Computed values

GaZn3Y4 in R-3m, No. 166
functional: DFT (r2SCAN)
bulk modulus K: 67 GPa

NiLa2Ge6 in Cmce, No. 64
functional: DFT (r2SCAN)
bulk modulus K: 87 GPa

K2H in P-3m1, No. 164
functional: DFT (r2SCAN)
bulk modulus K: 8 GPa

1T-RhTe2 in P-3m1, No. 164
functional: r2SCAN+rVV10
bulk modulus K: 60 GPa

BiPtSr in P-6m2, No. 187
functional: r2SCAN+rVV10
bulk modulus K: 56 GPa

BeRu4Si2 in Pnma, No. 62
functional: DFT (r2SCAN)
bulk modulus K: 265 GPa

CSe2 in I-42d, No. 122
functional: r2SCAN+rVV10
bulk modulus K: 51 GPa

Ca2ZnAs2 in Pm
functional: DFT (r2SCAN)
bulk modulus K: 53 GPa

Y3Sr3N5 in Cm, No. 8
functional: DFT-PBEsol
bulk modulus K: 82 GPa

TcMo4SiB2 in Amm2, No. 38
functional: DFT (r2SCAN)
bulk modulus K: 290 GPa

VMg2O4 in I41/amd, No. 141
functional: r2SCAN+U
bulk modulus K: 169 GPa

RhAlCu2O4 in P-3m1, No. 164
functional: r2SCAN+U
bulk modulus K: 178 GPa

IrMgB in P6222, No. 180
functional: DFT (r2SCAN)
bulk modulus K: 193 GPa

NbLiTe2 in P63/mmc, No. 194
functional: DFT (r2SCAN)
bulk modulus K: 53 GPa

RhCoZnO4 in Imma, No. 74
functional: DFT (r2SCAN)
bulk modulus K: 212 GPa

BeBa2Te3 in Pnma, No. 62
functional: DFT (r2SCAN)
bulk modulus K: 32 GPa

Ti2NaBrCl8 in P21, No. 4
functional: r2SCAN+U+rVV10
bulk modulus K: 16 GPa

ZnSrSb2 in Pnma, No. 62
functional: r2SCAN+rVV10
bulk modulus K: 43 GPa

InCs6O3 in C2/m, No. 12
functional: r2SCAN+rVV10
bulk modulus K: 4 GPa

Sc3B4O in P63/mmc
functional: DFT (r2SCAN)
bulk modulus K: 194 GPa

Al3RuMn5B6 in Amm2, No. 38
functional: DFT (r2SCAN)
bulk modulus K: 159 GPa

TiMnBa2O6 in Fm-3m, No. 225
functional: r2SCAN+U
bulk modulus K: 176 GPa

LaYB6H24 in Fm-3, No. 202
functional: DFT (r2SCAN)
bulk modulus K: 29 GPa

PtRb2C2 in P4122, No. 91
functional: DFT (r2SCAN)
bulk modulus K: 43 GPa

MgYLiF6 in P312, No. 149
functional: DFT (r2SCAN)
bulk modulus K: 81 GPa

ordered PtSe1.5S0.5 in P-3m1, No. 164
functional: r2SCAN+rVV10
bulk modulus K: 46 GPa

Zr2S3 in R-3, No. 148
functional: r2SCAN+rVV10
bulk modulus K: 83 GPa

Zr2PTe2 in R-3m, No. 166
functional: r2SCAN+D4
bulk modulus K: 40 GPa

Na3SbTe3 in R3c
functional: r2SCAN+rVV10
bulk modulus K: 19 GPa

AgHgBeInTe4 in I-4
functional: DFT (r2SCAN)
bulk modulus K: 45 GPa

K3TeSeSBr in Pm
functional: DFT (r2SCAN)
bulk modulus K: 16 GPa

SnZnNaSb in P212121, No. 19
functional: DFT (r2SCAN)
bulk modulus K: 41 GPa